DFT results

Compound & Symmetry & System & Functional & Remark & Result \\
\hline
amorphous SiO$_{2}$ with 4.1 OH/nm² & - & RuO4 adsorbed on a full inhibitor layer of (dimethylamino)trimethylsilane (bound by SiMe3(NMe2) + H* → SiC3H9* + C2H7N; 2.8 per nm²), 1.45 nm² cell & transition-state theory on r²SCAN+rVV10 & not checked against measurements; one patch of a glass that a learned potential made; the slab has a lower form; with estimated vibrations & Arrhenius activation energy of molecular desorption (250 °C) 0.34 eV; log10 of the prefactor of molecular desorption in s⁻¹ (250 °C) 15.4; log10 of the rate constant of molecular desorption in s⁻¹ (150 °C) 11.4; log10 of the rate constant of molecular desorption in s⁻¹ (250 °C) 12.1; log10 of the rate constant of molecular desorption in s⁻¹ (350 °C) 12.7 \\
clean W(110) & - & reaction Mo(CO)6 → Mo(CO)5* + CO* at a full inhibitor layer of butyltrihydroxysilane (bound by Si(nBu)(OH)3 → SiC4H11O3* + ½ H2; 5.4 per nm²), 1.48 nm² cell & optB88-vdW//r²SCAN+rVV10 & not checked against measurements; a structure isn't fully relaxed; from a constrained structure, not a true saddle; the inhibitors move aside, over an unknown barrier & transition-state energy (relative to the separated reactants) 8.09 eV; activation barrier (from the adsorbed state) 8.65 eV; shift of the transition-state energy by the inhibitor (inhibited less uninhibited surface, each at its best site) 12.59 eV \\
amorphous WO$_{3}$ with 4.1 OH/nm² (model of the native oxide on W) & - & reaction Hf(NEtMe)4 → Hf(NEtMe)3* + NEtMe* (Hf(NEtMe)4 = tetrakis(ethylmethylamido)hafnium), 1.46 nm² cell, gas at 10 Pa & transition-state theory on r²SCAN+rVV10 & this method missed its lab check on sticking probabilities; from a constrained structure, not a true saddle; one patch of a glass that a learned potential made; with estimated vibrations & log10 of the prefactor of the reaction from the adsorbed state in s⁻¹ (250 °C) 13.1; log10 of the rate constant of the reaction from the adsorbed state in s⁻¹ (250 °C) 9.5 \\
amorphous In-Ga-Zn oxide (In:Ga:Zn = 5:1:3) & - & O atom (neighbours Zn at 2.00 Å (which has 4 O), In at 2.17 Å (6 O), In at 2.17 Å (5 O), In at 2.20 Å (5 O); 2.75 Å from the defect) at an O vacancy (charge +2; the missing O was bonded to 3 In and 1 Zn; nearest metals In at 2.3 Å, In at 2.3 Å, Zn at 2.6 Å, In at 2.6 Å and In at 3.7 Å) & LAK on r²SCAN geometries & such values missed their lab check; a learned potential made the glass & quadrupole coupling C_Q of ¹⁷O -1.74 MHz; field-gradient asymmetry η 0.45 \\
Ge:In (Fd-3m, 3.12 at.% substitutional, N_In = 1.4×10²¹ cm⁻³) & - & periodic array of neutral dopants, at the undoped r2SCAN lattice, no spin-orbit coupling, conduction band edge taken at L & LAK on r²SCAN geometries & not checked against measurements & energy of the conduction valley at Γ relative to the band edge (undoped host) 0.032 eV; change on doping in the energy of the conduction valley at Γ relative to the band edge -0.002 eV; energy of the conduction valley at 0.81 of the way from Γ to X relative to the band edge (undoped host) 0.301 eV; change on doping in the energy of the conduction valley at 0.81 of the way from Γ to X relative to the band edge -0.010 eV \\
diamond cubic Si & Fd-3m & Ag on Si's site, charge 0, spin 1/2, about Cs symmetry, nucleus: Si with 4 Si at 2.34 to 2.36 Å, 6.73 Å from the atom with the most spin, mean of 3 alike & PBEsol on HSE06 geometries & not the lowest state that a search found; not HSE06's ground state; may be spin-contaminated; sensitive to the k-mesh; rough, as it's sensitive to the k-mesh; the isotropic part lacks core polarization & isotropic ²⁹Si hyperfine coupling a 13.8 MHz; axial ²⁹Si hyperfine coupling b (A∥ = a + 2b) 2.91 MHz \\
In-Ga-Zn oxide (amorphous, 2:2:1 metal atomic ratio) & - & O atom (bonded to 3 In and 1 Ga at 1.89 to 2.36 Å), defect-free, quenched sample 3 & HSE06 on r²SCAN geometries & such values missed their lab check; a learned potential made the glass & quadrupole coupling C_Q of ¹⁷O 4.78 MHz \\
the gas-phase dissociation Ir(acac)(CO)2 → Ir(CO)2 + acac & - & acac: acetylacetonato & r²SCAN-D4//ωB97X-D3(BJ) & not checked against measurements & bond dissociation energy at 0 K 4.69 eV \\